Relaxed structures from a DFT study of a Ge vacancy near the interface of SiO2 on Si0.5Ge0.5(001) strained to Si

They can include metastable forms and reference structures, such as a clean host or a free molecule. Learned potentials proposed many of the starting structures, and made any amorphous part.

A periodic cell (Ge87H12O138Si178), relaxed in HSE06:
415
Lattice="10.8886 10.8886 0 -10.8886 10.8886 0 0.5626 0.159 30.5215" pbc="T T T"
O -8.056 8.165 0.134
O -2.506 2.679 0.242
O -2.43 13.452 0.249
Si 3.716 9.481 0.538
Si -6.988 9.318 0.641
H 2.324 13.603 0.571
Si 1.665 17.991 0.612
Si -4.202 6.53 0.729
Si 9.093 9.099 0.74
Si -9.578 12.101 0.696
Si -6.458 15.004 0.711
Si -1.457 3.813 0.84
Si -3.388 12.218 0.786
Si 1.499 12.415 0.823
Si 7.313 12.431 0.774
Si -1.468 14.658 0.841
Si 4.491 15.096 0.754
Si -3.475 18.247 0.755
Si 2.715 5.407 1.739
Ge 5.428 8.22 1.822
Si 2.796 16.318 1.898
Ge -5.373 8.162 1.983
Si -0.339 8.773 1.995
Si -8.096 10.871 2.02
Ge -5.055 13.534 2.023
Si -2.643 16.371 1.976
Ge 0.089 19.116 1.977
Ge 0.138 2.664 2.134
Si -2.684 5.367 2.09
Si -2.215 10.554 2.11
Si 8.265 10.811 2.131
Si 2.753 10.937 2.097
Ge 5.752 13.647 2.122
Ge 0.011 13.524 2.248
Ge 4.099 6.701 3.226
Si 1.634 4.069 3.333
Ge -1.251 6.916 3.275
Si -9.427 9.542 3.431
Si -3.884 9.465 3.379
Si 6.773 9.524 3.387
Si 1.387 9.562 3.427
Ge -6.658 12.264 3.35
Ge 4.192 12.29 3.432
Si 1.512 14.961 3.4
Ge -1.228 17.656 3.412
Ge 4.13 17.659 3.414
Ge 9.63 12.178 3.522
Si -3.9 15.01 3.463
Si -3.891 4.083 3.615
Ge -1.317 12.139 3.647
Ge 0.163 5.415 4.671
Si 2.817 8.147 4.686
Si 8.227 8.185 4.741
Ge 5.513 5.449 4.775
Si -2.602 8.147 4.83
Ge -5.307 10.829 4.759
Si -8.018 13.619 4.798
Si 2.861 13.68 4.835
Ge 0.147 16.289 4.843
Si 2.808 19.073 4.807
Si -2.555 2.705 4.92
Ge 5.527 10.87 4.87
Si -2.613 13.664 4.893
Ge 5.527 16.318 4.886
Ge 0.125 21.706 4.914
Ge 0.155 10.842 4.993
Si -1.201 4.11 6.192
Ge 1.512 6.79 6.157
Si -6.704 9.508 6.187
Si 4.103 9.492 6.172
Si 9.559 9.482 6.218
Ge -9.337 12.237 6.231
Ge -3.96 12.235 6.228
Si -6.71 14.972 6.2
Ge -3.945 17.684 6.196
Ge 1.519 17.689 6.249
Ge -3.927 6.798 6.266
Si -1.291 9.484 6.276
Ge 6.949 12.232 6.277
Ge 1.553 12.284 6.282
Si -1.234 14.954 6.26
Si 4.164 14.983 6.281
Ge 0.158 2.759 7.623
Si -2.569 5.382 7.62
Si 2.84 5.412 7.603
Ge 0.131 8.147 7.622
Ge -5.331 8.209 7.642
Ge 5.54 8.201 7.593
Si -8.031 10.831 7.62
Si 2.848 10.836 7.638
Si -2.616 10.855 7.648
Ge -5.337 13.643 7.622
Si -2.6 16.298 7.611
Ge 0.088 19.065 7.625
Si 8.281 10.834 7.659
Ge 0.137 13.642 7.687
Ge 5.57 13.645 7.658
Si 2.842 16.316 7.68
Si 1.54 4.074 9.034
Ge -1.249 6.763 9.035
Ge 4.171 6.805 9.028
Si 1.497 9.507 9.026
Si 6.919 9.518 9.038
Ge -6.724 12.248 9.013
Ge 4.176 12.236 9.028
Ge 9.628 12.252 9.036
Si -3.92 14.96 9.021
Si 6.987 14.962 9.046
Ge -1.269 17.658 9.035
Si 1.5 20.397 9.015
Si -3.953 9.541 9.056
Ge -1.277 12.236 9.068
Si 1.528 14.966 9.076
Ge 4.188 17.704 9.078
Si 2.869 2.744 10.442
Ge 0.147 5.378 10.445
Si -2.604 8.163 10.398
Si 2.836 8.201 10.444
Si 8.268 8.161 10.399
Ge -5.345 10.897 10.444
Ge 5.556 10.882 10.449
Ge -5.3 16.298 10.43
Ge 0.139 21.736 10.44
Ge 0.13 10.831 10.456
Si -2.61 13.646 10.467
Si 2.874 13.624 10.453
Si 8.295 13.631 10.471
Ge 0.131 16.284 10.459
Ge 5.609 16.299 10.456
Si 2.823 19.097 10.458
Si 4.213 4.075 11.843
Ge 1.535 6.773 11.849
Si -1.298 9.481 11.805
Si 9.588 9.49 11.787
Si -6.742 9.581 11.841
Si 4.152 9.57 11.841
Ge -9.338 12.235 11.843
Ge 1.549 12.226 11.846
Si -1.236 4.066 11.867
Ge -3.891 6.804 11.869
Ge -3.986 12.291 11.879
Ge 6.915 12.278 11.883
Si -1.248 14.96 11.869
Si 4.221 14.957 11.851
Ge -3.906 17.682 11.857
Ge 1.527 17.665 11.861
Ge 0.166 2.72 13.245
Ge 0.063 8.12 13.206
Ge -5.328 8.244 13.181
Ge 5.564 8.236 13.182
Si -2.668 10.803 13.167
Si 8.232 10.796 13.177
Ge 0.161 13.609 13.238
Si 2.914 16.292 13.248
Ge 0.05 19.019 13.205
Si -2.549 5.409 13.281
Si 2.914 5.406 13.251
Si -8.033 10.889 13.319
Si 2.859 10.881 13.318
Si -2.562 16.299 13.281
Ge -5.347 13.69 13.366
Ge 5.55 13.679 13.368
Ge -1.288 12.138 14.499
Ge 9.611 12.134 14.507
Si 1.585 4.063 14.629
Ge 4.258 6.852 14.624
Si 1.456 9.447 14.554
Si -3.989 9.539 14.645
Si 6.905 9.524 14.65
Si 1.585 14.945 14.622
Ge 4.254 17.739 14.618
Si 1.452 20.338 14.551
Si -3.881 15.035 14.733
Si 7.015 15.03 14.729
Ge -1.253 6.779 14.752
Ge -6.731 12.287 14.818
Ge 4.161 12.278 14.82
Ge -1.266 17.672 14.751
Si 0.046 10.728 15.859
Si 0.05 21.609 15.872
Si 2.8 8.173 15.97
Si -2.525 13.548 15.953
Si 8.37 13.544 15.954
Ge 0.243 16.266 16.05
Si 2.794 19.06 15.964
Ge 0.245 5.377 16.067
Ge -5.073 5.715 16.105
Ge 5.82 5.722 16.118
Si -2.641 8.242 16.058
Si 8.238 8.229 16.084
Si 3.009 3 16.205
Ge -5.271 10.888 16.163
Ge 5.618 10.872 16.163
Si 3.007 13.884 16.202
O 1.081 0.862 16.613
O 1.071 11.773 16.59
Si -0.807 3.603 17.224
Si -0.816 14.505 17.218
Si 4.23 4.605 17.341
Si -6.907 9.605 17.349
Si -1.465 9.755 17.345
Si 4.227 15.49 17.34
Si 1.83 6.574 17.374
Si 3.984 9.599 17.367
Si 9.425 9.744 17.355
Si 7.313 12.049 17.401
Si -3.578 12.061 17.414
Si 1.822 17.458 17.368
Si 0.811 2.009 17.724
O 2.298 2.666 17.697
Si 0.799 12.908 17.713
O 2.29 13.558 17.694
Ge -3.945 7.186 17.755
Ge 6.937 7.178 17.802
O 3.067 5.634 17.894
O -2.476 10.938 17.895
O 8.415 10.932 17.897
O 3.063 16.522 17.887
H -7.815 10.559 18.041
H 3.072 10.565 18.037
H -1.232 4.007 18.575
O -5.868 14.859 18.614
H -1.254 14.924 18.561
O 5.008 14.853 18.618
O 1.111 7.21 18.687
O -0.899 8.95 18.657
O -4.076 12.909 18.718
O 6.799 12.895 18.698
O 1.088 18.074 18.682
O -0.903 19.831 18.673
Si -5.539 8.565 18.876
Si 5.331 8.552 18.915
O 0.365 1.266 19.085
O 0.349 12.149 19.065
O -3.341 4.474 19.373
O -1.281 6.407 19.43
Si -0.25 7.668 19.412
Si -4.571 14.298 19.384
Si 6.323 14.291 19.358
O -3.347 15.369 19.447
Si -0.252 18.552 19.432
O -1.297 17.304 19.5
Si -2.861 6.018 19.613
O -4.941 9.86 19.713
Si -2.874 16.914 19.696
O 5.94 9.839 19.754
O -6.105 7.542 20.032
O 4.749 7.535 20.073
Si 0.069 12.145 20.648
Si 0.064 1.249 20.663
O 0.156 8.144 20.902
O -5.062 14.015 20.88
O 5.877 14.007 20.869
O 0.192 19.037 20.906
O -1.52 12.096 21.004
O 9.358 12.054 20.995
O -3.113 6.305 21.201
Si -5.227 10.425 21.207
O 0.72 10.777 21.236
O 0.719 13.491 21.227
O 0.678 2.6 21.269
Si 5.666 10.401 21.251
O -10.155 10.78 21.257
O -6.227 11.686 21.272
O 4.697 11.685 21.314
O -3.124 17.201 21.291
Si -6.279 7.688 21.637
O -7.627 13.85 21.6
O 3.309 13.859 21.553
Si 4.577 7.674 21.681
O -3.826 10.92 21.814
Si -6.159 13.229 21.756
Si 4.771 13.24 21.751
Si 0.051 9.438 21.86
O 7.076 10.862 21.864
Si 0.081 20.321 21.876
O 1.598 4.962 22
O -5.924 9.219 22.043
O 1.657 15.848 21.977
O 3.095 18.154 21.996
O 3.064 7.252 22.052
O 4.94 9.207 22.081
O -1.527 9.722 22.106
O 9.392 9.699 22.136
Si 8.631 11.124 22.115
Si -2.273 11.156 22.099
Si 1.837 14.228 22.116
Si 1.791 3.344 22.158
O -5.3 6.715 22.462
O 5.548 6.695 22.508
Si -3.812 6.134 22.651
Si -3.853 17.011 22.733
Si 2.355 6.073 22.898
Si 2.42 16.968 22.856
O -3.857 4.591 23.158
O -3.908 15.458 23.201
O 0.777 9.153 23.262
O -5.615 13.374 23.273
O 5.294 13.427 23.273
O 0.822 20.028 23.27
O -2.125 11.846 23.541
O 8.799 11.842 23.543
O 1.595 13.696 23.617
O 3.595 16.18 23.64
O 1.536 2.827 23.665
O 3.485 5.232 23.693
O -3.077 7.014 23.795
O -3.17 17.861 23.936
O 1.384 6.725 24.004
O 1.468 17.597 23.986
Si -4.664 14.362 24.134
Si 6.279 14.4 24.11
H 1.941 3.272 24.413
H 2.014 14.137 24.36
Si 0.702 8.106 24.483
Si 0.715 18.941 24.453
O -0.803 18.539 24.709
O -0.814 7.774 24.854
O 7.301 13.468 24.94
Si -2.725 12.112 25.004
Si 8.203 12.127 25.003
O -3.626 13.45 24.965
Si 3.957 5.112 25.222
Si -2.274 7.23 25.178
O -5.573 15.144 25.217
O 5.404 15.22 25.202
Si 4.017 16.034 25.178
Si -2.238 18.1 25.24
O -3.61 10.82 25.462
O 7.332 10.837 25.489
H 3.392 10.309 25.603
O 4.21 6.575 25.826
O 1.413 8.741 25.772
O 2.806 15.176 25.829
O 1.349 19.544 25.791
O -2.2 5.785 25.931
O 4.189 17.465 25.893
O 2.741 4.347 25.972
O -1.462 12.37 25.976
O 9.466 12.399 25.976
O -2.129 16.7 26.061
O -2.949 8.338 26.158
O 8.151 8.418 26.22
O 5.653 8.763 26.18
O -5.436 8.895 26.223
Si -3.966 9.571 26.43
H -8.079 10.64 26.374
Si 7.031 9.57 26.457
Si 2.543 9.594 26.559
O 0.882 13.619 26.667
O 0.781 2.858 26.852
Si -6.308 7.734 26.947
Si 4.712 7.658 26.91
Si -8.757 9.469 26.94
Si -0.609 13.122 27.114
Si 2.126 14.527 27.138
Si -0.704 2.289 27.187
Si 2.088 3.697 27.299
Si -1.864 5.21 27.403
O 3.429 8.51 27.419
O -1.612 3.611 27.497
O -7.635 8.433 27.541
O 1.869 10.703 27.525
O -1.425 14.481 27.501
Si -1.865 16.051 27.52
O -3.938 10.152 27.945
O -7.709 13.564 27.908
O 3.279 13.669 27.872
O -0.587 6.03 27.951
O 6.921 10.201 27.957
O -5.53 15.038 27.981
O 5.448 15.224 27.964
O 5.487 6.83 28.075
O -5.435 6.986 28.129
O 1.671 15.704 28.123
O 1.079 20.854 28.063
O 5.532 12.487 28.228
O -0.669 16.915 28.22
O -3.154 5.554 28.332
O -0.35 11.986 28.26
O -5.436 12.344 28.346
O 1.744 4.883 28.351
O 10.338 12.082 28.377
O -3.222 16.198 28.37
Si 4.737 13.857 28.509
Si -4.72 5.625 28.598
Si -6.254 13.72 28.598
Si -4.801 16.322 28.669
Si 0.911 11.08 28.772
Si -4.668 11.092 29.044
Si 6.174 11.195 28.995
Si 0.551 5.718 29.069
Si 10.999 10.766 29.081
Si 0.604 16.422 29.092
O 0.536 9.661 29.465
O 1.073 7.097 29.708
O 9.886 9.748 29.686
O 5.012 10.392 29.788
O 1.408 17.618 29.814
H -3.101 18.15 29.831
O -5.745 10.186 29.853
O 1.667 11.98 29.872
O -3.524 11.666 30.018
O 7.256 11.817 30.007
O -0.158 4.745 30.137
H -2.973 7.312 30.084
O 4.674 14.22 30.079
H 2.495 2.213 30.201
O -6.426 14.01 30.171
O 0.052 15.351 30.154
O -4.812 5.577 30.331
O -5.051 16.231 30.266
Si 1.303 8.552 30.412
O -9.963 11.207 30.395
O 2.922 8.862 30.5

A periodic cell (Ge87H12O138Si178, charge -1, net moment 1 μB), relaxed in HSE06:
415
Lattice="10.8886 10.8886 0 -10.8886 10.8886 0 0.5626 0.159 30.5215" pbc="T T T"
O -8.042 8.147 0.154
O -2.5 2.7 0.265
O -2.441 13.44 0.257
Si -6.974 9.308 0.645
Si 3.705 9.48 0.551
H 2.253 13.647 0.62
Si 4.414 15.027 0.591
Si 1.682 17.956 0.611
Si 9.095 9.1 0.748
Si -9.572 12.099 0.708
Si -6.453 15.012 0.732
Si -3.397 12.202 0.79
Si 1.477 12.422 0.845
Si 7.294 12.455 0.762
Si -3.479 18.25 0.769
Si -1.439 3.826 0.855
Si -3.551 7.148 0.886
Si -1.481 14.647 0.852
Si 2.718 5.412 1.762
Ge 5.423 8.223 1.838
Si 2.798 16.254 1.864
Ge -5.315 8.22 1.986
Si -0.357 8.764 2.022
Si -8.09 10.858 2.025
Ge -5.056 13.524 2.035
Si -2.649 16.369 1.984
Ge 0.098 19.101 1.962
Ge 0.144 2.662 2.148
Si -2.589 5.442 2.096
Si -2.232 10.533 2.13
Si 8.255 10.823 2.114
Si 2.759 10.952 2.106
Ge 5.715 13.692 2.051
Ge -0.013 13.52 2.275
Ge 4.101 6.707 3.247
Ge 4.165 17.633 3.336
Si 1.639 4.068 3.355
Ge -1.172 6.898 3.356
Si -9.424 9.528 3.426
Si -3.909 9.507 3.437
Si 6.777 9.535 3.389
Si 1.389 9.57 3.428
Ge -6.655 12.253 3.367
Ge 4.218 12.316 3.412
Si 1.505 14.966 3.402
Ge -1.224 17.656 3.411
Si -3.892 4.122 3.533
Ge 9.627 12.174 3.52
Si -3.903 15.007 3.473
Ge -1.341 12.134 3.66
Ge 0.217 5.421 4.739
Si 2.823 8.163 4.699
Si 8.231 8.189 4.738
Si -8.043 8.164 4.763
Si -2.59 8.156 4.837
Ge -5.299 10.863 4.817
Si -8.009 13.616 4.807
Si 2.865 13.681 4.825
Ge -5.374 16.337 4.787
Ge 0.149 16.292 4.848
Si -2.566 2.738 4.875
Ge 5.531 10.889 4.864
Si -2.615 13.67 4.911
Ge 5.541 16.324 4.856
Ge 0.127 21.699 4.907
Ge 0.153 10.846 4.995
Si -1.202 4.108 6.189
Ge 1.554 6.803 6.2
Si -6.706 9.502 6.184
Si 4.114 9.508 6.175
Si 9.564 9.483 6.218
Ge -9.338 12.231 6.23
Si -6.705 14.973 6.215
Ge -3.939 17.688 6.199
Ge 1.541 17.696 6.23
Ge -3.922 6.799 6.258
Si -1.287 9.489 6.287
Ge -3.957 12.265 6.271
Ge 1.558 12.289 6.277
Ge 6.962 12.255 6.257
Si -1.231 14.964 6.269
Si 4.175 14.992 6.261
Ge 0.154 2.755 7.62
Si -2.568 5.384 7.617
Si 2.864 5.417 7.631
Ge -5.326 8.208 7.638
Ge 0.138 8.155 7.634
Ge 5.546 8.208 7.594
Si -8.034 10.824 7.619
Si 2.851 10.843 7.639
Si 8.285 10.847 7.648
Ge 5.575 13.654 7.647
Si -2.597 16.305 7.62
Ge 0.103 19.065 7.615
Si -2.608 10.862 7.662
Ge 0.144 13.646 7.687
Ge -5.336 13.663 7.653
Si 2.853 16.319 7.669
Si 1.54 4.073 9.034
Ge -1.247 6.764 9.034
Ge 4.191 6.813 9.047
Si 1.504 9.514 9.034
Si 6.927 9.529 9.033
Ge -6.727 12.246 9.014
Ge 4.183 12.245 9.022
Ge 9.632 12.251 9.039
Si -3.914 14.976 9.042
Si 6.989 14.965 9.044
Ge -1.257 17.664 9.033
Si 1.501 20.397 9.019
Si -3.951 9.541 9.056
Ge -1.268 12.243 9.077
Si 1.537 14.972 9.071
Ge 4.192 17.706 9.075
Si 2.868 2.743 10.443
Ge 0.148 5.379 10.445
Si -2.602 8.163 10.399
Si 8.277 8.169 10.395
Ge -5.344 10.897 10.445
Ge 5.559 10.887 10.446
Ge 0.14 21.736 10.444
Si 2.842 8.206 10.45
Ge 0.136 10.837 10.463
Si 2.88 13.629 10.451
Si 8.296 13.633 10.471
Si -2.603 13.65 10.476
Ge -5.288 16.309 10.452
Ge 0.137 16.286 10.458
Ge 5.611 16.301 10.455
Si 2.826 19.096 10.46
Si 4.215 4.076 11.845
Ge 1.538 6.772 11.848
Si -1.296 9.483 11.805
Si 9.592 9.492 11.792
Si -6.74 9.581 11.843
Si 4.157 9.576 11.843
Ge -9.336 12.236 11.846
Ge 1.556 12.233 11.849
Si -1.235 4.068 11.868
Ge -3.889 6.805 11.869
Ge -3.985 12.292 11.88
Ge 6.917 12.28 11.884
Si -1.241 14.965 11.873
Si 4.223 14.961 11.852
Ge -3.893 17.694 11.867
Ge 1.53 17.666 11.865
Ge 0.167 2.722 13.246
Ge 0.065 8.12 13.204
Ge -5.327 8.244 13.182
Ge 5.568 8.243 13.186
Si -2.667 10.803 13.168
Si 8.233 10.797 13.18
Ge 0.166 13.612 13.242
Ge 0.052 19.019 13.21
Si -2.548 5.41 13.282
Si 2.915 5.406 13.253
Si -8.032 10.889 13.322
Si 2.863 10.885 13.321
Si -2.554 16.304 13.287
Si 2.915 16.291 13.253
Ge -5.347 13.69 13.368
Ge 5.551 13.681 13.368
Ge -1.286 12.139 14.498
Ge 9.613 12.136 14.509
Si 1.586 4.063 14.631
Ge 4.26 6.854 14.624
Si 1.458 9.447 14.551
Si -3.987 9.538 14.646
Si 1.586 14.946 14.63
Ge 4.254 17.741 14.62
Si 1.453 20.34 14.555
Si 6.907 9.528 14.655
Si -3.879 15.035 14.733
Si 7.015 15.031 14.729
Ge -1.251 6.78 14.751
Ge -6.73 12.287 14.822
Ge 4.162 12.283 14.823
Ge -1.262 17.673 14.76
Si 0.047 10.727 15.857
Si 0.048 21.609 15.875
Si 2.799 8.174 15.97
Si -2.524 13.546 15.954
Si 8.37 13.545 15.954
Si 2.792 19.059 15.968
Ge 0.245 5.378 16.067
Ge -5.074 5.715 16.106
Ge 5.819 5.72 16.117
Si -2.639 8.241 16.059
Si 8.235 8.227 16.088
Ge 0.243 16.264 16.06
Si 3.006 2.998 16.209
Ge -5.272 10.884 16.164
Ge 5.62 10.877 16.165
Si 3.004 13.882 16.211
O 1.075 0.859 16.627
O 1.074 11.773 16.584
Si -0.809 3.606 17.224
Si -0.816 14.499 17.224
Si 4.229 4.604 17.342
Si -1.463 9.754 17.346
Si 4.225 15.491 17.341
Si 1.829 6.575 17.376
Si -6.907 9.601 17.353
Si 3.984 9.603 17.363
Si 9.421 9.743 17.356
Si -3.578 12.058 17.411
Si 7.314 12.051 17.403
Si 1.821 17.458 17.375
Si 0.805 2.011 17.731
O 2.293 2.666 17.702
Si 0.797 12.897 17.716
O 2.287 13.551 17.703
Ge -3.943 7.183 17.756
Ge 6.932 7.174 17.804
O 3.067 5.635 17.895
O -2.476 10.936 17.895
O 8.415 10.934 17.9
O 3.064 16.524 17.894
H -7.813 10.557 18.045
H 3.073 10.567 18.038
H -1.237 4.012 18.573
O -5.871 14.859 18.616
H -1.254 14.914 18.568
O 5.01 14.855 18.617
O 1.108 7.207 18.69
O -0.899 8.949 18.66
O -4.078 12.907 18.715
O 6.802 12.898 18.7
O 1.086 18.074 18.689
O -0.905 19.83 18.674
Si -5.537 8.559 18.877
Si 5.325 8.552 18.911
O 0.353 1.276 19.095
O 0.34 12.119 19.057
O -3.343 4.474 19.385
O -1.284 6.407 19.438
Si -0.252 7.666 19.416
Si -4.574 14.293 19.384
Si 6.322 14.292 19.361
O -3.35 15.364 19.45
Si -0.257 18.55 19.434
O -1.302 17.302 19.499
Si -2.865 6.02 19.622
O -4.944 9.855 19.716
Si -2.879 16.91 19.697
O 5.938 9.835 19.753
O -6.095 7.531 20.033
O 4.73 7.54 20.066
Si 0.057 12.13 20.64
Si 0.052 1.254 20.673
O 0.154 8.14 20.907
O -5.067 14 20.877
O 5.865 14.001 20.866
O 0.181 19.037 20.91
O -1.532 12.084 20.999
O 9.347 12.062 21.009
O -3.12 6.312 21.209
Si -5.236 10.417 21.21
Si 5.655 10.401 21.247
O 0.707 10.77 21.248
O 0.705 13.486 21.197
O 0.669 2.602 21.28
O -10.17 10.781 21.259
O -6.242 11.675 21.27
O 4.68 11.681 21.301
O -3.127 17.195 21.293
O 3.291 13.855 21.534
Si -6.282 7.675 21.637
O -7.635 13.848 21.588
Si 4.564 7.675 21.674
Si 4.753 13.236 21.743
O -3.839 10.92 21.818
Si -6.17 13.22 21.751
Si 0.036 9.43 21.87
O 7.061 10.871 21.862
O 1.626 15.851 21.925
Si 0.066 20.322 21.879
O 1.595 4.962 22.005
O -5.93 9.207 22.042
O 3.087 18.146 21.978
O 3.051 7.257 22.052
O 4.932 9.205 22.077
O -1.544 9.712 22.099
O 9.375 9.701 22.131
Si -2.284 11.149 22.099
Si 8.616 11.128 22.124
Si 1.817 14.233 22.087
Si 1.79 3.344 22.163
O -5.311 6.7 22.469
O 5.536 6.688 22.488
Si -3.819 6.122 22.66
Si -3.869 17 22.728
Si 2.394 16.957 22.821
Si 2.351 6.075 22.903
O -3.857 4.572 23.142
O -3.928 15.445 23.187
O 0.748 9.143 23.278
O -5.633 13.365 23.27
O 5.277 13.418 23.262
O 0.804 20.029 23.273
O -2.129 11.836 23.541
O 8.779 11.833 23.556
O 1.562 13.711 23.588
O 3.547 16.129 23.593
O 1.55 2.822 23.669
O 3.49 5.242 23.69
O -3.09 6.995 23.812
O -3.203 17.843 23.942
O 1.379 6.722 24.009
O 1.449 17.59 23.955
Si -4.678 14.352 24.128
Si 6.261 14.395 24.1
H 1.976 14.151 24.335
H 1.942 3.271 24.422
Si 0.691 18.924 24.441
Si 0.682 8.092 24.499
O -0.828 18.506 24.668
O -0.829 7.742 24.869
O 7.272 13.458 24.939
Si -2.748 12.093 25.001
Si 8.184 12.124 25.019
O -3.638 13.44 24.951
Si 3.976 16.028 25.137
Si 3.952 5.107 25.222
Si -2.296 7.213 25.204
O -5.581 15.135 25.215
O 5.378 15.24 25.158
Si -2.253 18.08 25.235
O -3.648 10.806 25.435
O 7.324 10.83 25.511
H 3.368 10.3 25.613
O 4.207 6.562 25.843
O 1.395 8.728 25.786
O 2.775 15.174 25.811
O 4.114 17.493 25.782
O 1.294 19.519 25.794
O 2.728 4.33 25.946
O -2.236 5.777 25.966
O -1.502 12.336 25.994
O 9.449 12.405 25.981
O -2.138 16.684 26.061
O -2.963 8.345 26.158
O 8.152 8.403 26.211
O 5.651 8.753 26.19
O -5.461 8.882 26.191
H -8.121 10.618 26.329
Si -4 9.564 26.419
Si 7.034 9.553 26.473
Si 2.525 9.583 26.574
O 0.829 13.623 26.611
O 0.767 2.858 26.851
Si -6.341 7.704 26.888
Si 4.707 7.651 26.923
Si -8.783 9.451 26.924
Si -0.638 13.11 27.11
Si 2.103 14.481 27.105
Si -0.718 2.291 27.198
Si 2.062 3.72 27.289
O 3.42 8.5 27.424
O -1.626 3.603 27.516
Si -1.95 5.194 27.454
O -7.656 8.417 27.504
O 1.852 10.685 27.544
O -1.463 14.46 27.503
Si -1.866 16.039 27.523
O 3.225 13.542 27.773
O -3.977 10.168 27.923
O -7.731 13.612 27.932
O 5.351 15.11 27.862
O -0.696 6.04 28.031
O -5.489 6.898 28.011
O 6.948 10.149 27.984
O -5.526 15.047 27.993
O 5.484 6.832 28.092
O 5.5 12.385 28.141
O 1.682 15.626 28.147
O 1.076 20.852 28.061
O -0.641 16.88 28.197
O 1.696 4.946 28.279
O -3.272 5.462 28.335
O -0.349 11.994 28.265
O 10.336 12.075 28.378
O -5.466 12.357 28.354
Si 4.678 13.745 28.438
O -3.215 16.214 28.381
Si -6.269 13.74 28.613
Si 6.03 16.405 28.578
Si -4.795 16.327 28.686
Si 0.904 11.085 28.793
Si -4.693 11.098 29.041
Si 6.177 11.168 28.987
Si 0.512 5.733 29.072
Si 11.001 10.764 29.086
Si 0.621 16.387 29.092
O 0.519 9.676 29.497
O 1.048 7.109 29.711
O 9.892 9.743 29.69
O -5.77 10.191 29.844
O 5.03 10.361 29.803
O 1.429 17.589 29.801
H -3.108 18.153 29.846
H -2.932 7.333 29.928
O 1.662 11.992 29.886
O -3.543 11.666 30.014
O 7.246 11.854 29.975
O 4.581 14.006 30.026
O -0.089 4.701 30.147
H 2.505 2.208 30.214
O -6.433 14.029 30.186
O 0.035 15.344 30.164
O 5.742 16.316 30.175
O -5.041 16.234 30.283
Si 1.281 8.555 30.435
O -9.958 11.211 30.396
O 2.906 8.865 30.515
